With HSEsol+SOC, we obtain for the (11-20) surface plane of Ag2LaZn (space group No. 166) (t_film = 11.4 Å) a calculated bandgap of 0.00 eV.
Calculations on the (010) surface plane of AsNa2Tl (space group No. 11) (t_film = 11.3 Å) with HSE06 yield an E_vac − E_CBM of 2.75 eV.
With LDA, we obtain for the (100) surface plane of B2Co2Hf (space group No. 139) (t_film = 6.8 Å) a density of states within about 0.2 eV of the Fermi energy of 0.748 states/eV per atom.
Calculations on Ru substituting for Ta in 1T-TaS2 (space group P-3m1) (25% Ru) with r2SCAN+rVV10 yield an a of 3.360 Å, a unit-cell edge length c of 5.937 Å, a ⟨d⟩ from the doped site to its 6 NNs of 2.422 Å and a relative variation of the volume per atom of -0.573 %.
Calculations on AgF11FeZr2 (space group No. 12) with PBEsol yield a maximum atom-resolved spin moment of 3.505 μB.
With HSE06, we obtain for As2CuLaMg (space group No. 156) a calculated bandgap of 1.03 eV.
Calculations on Zn2Al2InMnS8 (space group C2/m) with PBEsol yield a ΔE_f of -0.84 eV atom⁻¹.
With TM, we obtain for Zr3Ti3Ta2N2 (space group Fmmm) a density of states within about 0.4 eV of the Fermi energy of 0.784 states/eV per atom.
Calculations on CaCuGaPd (space group No. 160) with LDA yield a density of states within about 0.2 eV of the Fermi energy of 0.466 states/eV per atom and a Fermi-surface average of v_F of 7.153 10⁵ m/s.
Calculations on a neutral Sb monovacancy in Au2BaSbSn (space group No. 119) (25-atom simulation cell) with r2SCAN yield a mean radial displacement of the defect's first coordination shell (positive outward) of 0.114 Å and a maximum atomic displacement in the host lattice of 0.189 Å.
Calculations on a neutral Hf monovacancy in AlAuHf (space group No. 194) (36-atom simulation cell) with PBEsol yield a density of states within about 0.4 eV of the Fermi energy of 0.537 states/eV per atom.
With HSE06, we obtain for the neutral O interstitial in GaRh5S8 (space group No. 119) (28-atom simulation cell) (remark: doubtful: the run may have ended in a false, metastable or unconverged electronic or spin state) a density of states within about 0.4 eV of the Fermi energy of 0.288 states/eV per atom.
Calculations on Bi2Cs2K2Zn (space group No. 166) with LDA yield a ΔE_f of -0.39 eV atom⁻¹.
Calculations on GePd4Pt2Si2 (space group No. 1) with HSE06 yield a density of states within about 0.4 eV of the Fermi energy of 0.167 states/eV per atom.
With PBEsol, we obtain for the (010) surface of Sc2VC2 (space group C2/c) (19.3 Å film) a density of states within about 0.2 eV of the Fermi energy of 0.669 states/eV per atom.
With BLYP, we obtain for FePTi (space group No. 189) a density of states within about 0.4 eV of the Fermi energy of 0.750 states/eV per atom.
Calculations on S incorporated on the Te sublattice in AgNi2Te3 (space group No. 164) (1-in-18 replacement) with LDA (remark: doubtful: it includes the strain energy of another functional's geometry) yield a substitution energy E_sub of -0.69 eV.
With HISS, we obtain for C4Ge7Si (space group No. 156) a density of states within about 0.4 eV of the Fermi energy of 0.117 states/eV per atom.
With rVV10, we obtain for a two-dimensional structure of BrH3O (space group No. 160) (1-layer slab) a CBM effective mass of 0.51 m₀.
With HSE06, we obtain for GeKTe3 (space group No. 2) a ΔE_f of -0.47 eV atom⁻¹.
Calculations on In incorporated on the Zn sublattice in NSc2TiZn (space group No. 10) (1-in-6 replacement) with WC (remark: doubtful: it includes the strain energy of another functional's geometry) yield a substitution energy E_sub of -0.69 eV.
With r2SCAN+rVV10, we obtain for a neutral Ga monovacancy (8-fold site) in Co4FeGa3 (space group No. 123) (32-atom simulation cell) a density of states within about 0.4 eV of the Fermi energy of 0.419 states/eV per atom, a DOS spin polarization near E_F of 19.27 % and a maximum atom-resolved spin moment of 3.067 μB.
Calculations on a neutral Ni-on-V antisite in Zr2VNi3 (space group R-3m) (24-atom cell) with r2SCAN yield a mean radial displacement of the defect's first coordination shell (positive outward) of 0.032 Å and a maximum atomic displacement in the host lattice of 0.077 Å.
With r2SCAN, we obtain for a neutral S vacancy (site 4 of 7) in Mg2Zn6S7Se (space group Cm) (32-atom cell, from the pure elements) a formation enthalpy of 4.26 eV.